HSE06 ΔSCF on r2SCAN geometries run on 2H-AlN, Ru substitutional on Al (Ru_Al), charge +1, atom: N with 3 Al at 1.91 to 1.92 Å and 1 Ru at 1.95 Å, 1.9 Å from the defect (remark: such values missed their lab check) finished: N 1s core-level binding energy shift from the defect-free crystal = 1.04 eV
HSE06 ΔSCF on r2SCAN geometries run on Si₂N₂O in #36, P substitutional on Si (P_Si), charge -1, atom: N with 2 Si at 1.73 to 1.74 Å and 1 P at 1.76 Å, 1.7 Å from the defect (remark: such values missed their lab check) finished: N 1s core-level binding energy shift from the defect-free crystal = -0.78 eV
PBEsol ΔSCF on r2SCAN+rVV10 geometries run on adsorbate-free Ru(0001), N atom (bonded to 2 C and Mo, and to Ru of the surface; one of 3 alike) of intact adsorbed Mo(NMe2)4, coverage 0.99 per nm² (remark: not checked against measurements) finished: core-level N 1s binding-energy shift (relative to N bonded to 2 C and Mo in gaseous Mo(NMe2)4, after adding the adsorbate-free surface's work function) = 1.06 eV
PBEsol ΔSCF on r2SCAN+rVV10 geometries run on amorphous HfO2 with 6.7 OH per nm², N atom (bonded to 2 C and Hf, and to Hf of the surface) of intact adsorbed Hf(NMe2)4, coverage 0.84 per nm² (remark: not checked against measurements; one small patch, and a learned potential made the glass; at best metastable, as a reacted form is lower; a bond of the surface opens) finished: N 1s binding energy minus that of N bonded to 2 C and one Hf in Hf(NMe2)4 gas = -0.15 eV
RPBE ΔSCF on r2SCAN+rVV10 geometries run on (111) surface of TiN with a full oxygen overlayer where the next nitrogen layer would lie and hydrogen on every third oxygen atom, N atom (in C2H8N, which has no bond to the surface; bonded to 2 H and 2 C; donating 2 H bonds to O) of reacted HNMe2 (turned into C2H8N (with H from the slab, with no bond to the surface)), coverage 1.08 per nm² (remark: not checked against measurements; an idealized termination; other products may be lower; the hole is probably overscreened in this small cell; a charge-transfer final state, so the main line may lie higher) finished: core-level N 1s binding-energy shift (relative to N bonded to H and 2 C in gaseous HNMe2, after adding the adsorbate-free surface's work function) = 1.07 eV
RPBE ΔSCF on r2SCAN+rVV10 geometries run on bare C54-TiSi2(001), N atom (bonded to H and 2 C, and to Ti of the surface) of intact adsorbed HNMe2, coverage 0.64 per nm² (remark: not checked against measurements; the thin slab distorts; the surface is metastable, as it has a lower form) finished: core-level N 1s binding-energy shift (relative to N bonded to H and 2 C in gaseous HNMe2, after adding the adsorbate-free surface's work function) = -0.58 eV
PBEsol ΔSCF on r2SCAN+rVV10 geometries run on Si(100)-(2×1), with one H on each dimer atom, N atom (in C2H6N; bonded to 2 C, and to Si of the surface) of the adsorbed product of the step Si-H* + HfCp(NMe2)3 → Si-NMe2* + HfH(C5H5)(NMe2)2, coverage 0.85 per nm² (remark: not checked against measurements; the product may have lower forms) finished: ΔBE(N 1s) vs. N bonded to 2 C and 1 Hf in HfCp(NMe2)3(g) = -0.21 eV
r2SCAN ΔSCF run on alpha-Al₂O₃, N substitutional on O next to a C substitutional on Al (N_O–C_Al), charge -2, atom: N with 1 C at 1.22 Å and 3 Al at 1.91 to 2.10 Å, part of the defect (remark: such values missed their lab check) finished: N 1s core-level binding energy shift relative to substitutional N on the O site in charge state -1 = 2.85 eV, initial-state contribution to the N 1s core-level shift relative to substitutional N on the O site in charge state -1 = 2.71 eV, core-hole screening contribution to the N 1s binding-energy shift with respect to substitutional N_O with charge -1 = 0.14 eV
r2SCAN ΔSCF on r2SCAN+rVV10 geometries run on α-cristobalite SiO₂(101) surface with 4.9 single silanol groups per nm², N atom (in C6H17HfN2O; bonded to 2 C and Hf; one of 2 alike) of the adsorbed product of the step O-Hf(NEtMe)3* + H2O → O-Hf(NEtMe)2(OH)* + HNEtMe (earlier: Hf(NEtMe)4 binds at O-H and loses NEtMe as HNEtMe), coverage 0.61 per nm² (remark: not checked against measurements; the product may have lower forms) finished: nitrogen 1s core-level shift (CLS) from the N site with 2 C and one Hf as nearest neighbours in an isolated Hf(NEtMe)4 molecule = -0.05 eV, initial-state contribution to the N 1s core-level shift relative to N bonded to 2 C and Hf in gas-phase Hf(NEtMe)4 = 0.37 eV, ΔBE_final-state(N 1s) relative to N bonded to 2 C and Hf in TEMAHf(g) = -0.42 eV
HSE06 ΔSCF on r2SCAN+rVV10 geometries run on bare non-crystalline InGaZnO₄, N atom (in C2H6N; bonded to 2 C, and to Ga of the surface) of the adsorbed product of the step Ta(NMe2)5 → Ta(NMe2)4* + NMe2*, coverage 0.86 per nm² (remark: not checked against measurements; one small patch, and a learned potential made the glass; the product may have lower forms) finished: core-level N 1s binding-energy shift (relative to N bonded to 2 C and Ta in gaseous Ta(NMe2)5, the mean over its unlike such atoms) = 1.13 eV
PBEsol ΔSCF on r2SCAN+rVV10 geometries run on clean (010) face of orthorhombic NiSi (Pnma, shortest axis b), N atom (bonded to 2 Si and 2 Ni of the surface) of reacted NO (split into N (on Ni and Si) and O (on Si)), coverage 0.89 per nm² (remark: not checked against measurements; the thin slab distorts; the surface is metastable, as it has a lower form; other products may be lower) finished: ΔEB(N 1s) relative to N bound to 3 H in NH₃(g), with the adsorbate-free work function φ added to the Fermi-referenced EB = -3.94 eV
r2SCAN ΔSCF on HSE06 geometries run on a-Al₂O₃/a-Si₃N₄ stack, N atom (bonded to 3 Si at 1.65 to 1.71 Å; 4.5 Å into the amorphous Si3N4 from the interface) in a stack (remark: atoms' shifts narrowly missed their lab check; one small model of the interface) finished: N 1s core-electron binding energy shift (ΔCEBE), with the a-Si₃N₄ interior average set to zero = -0.74 eV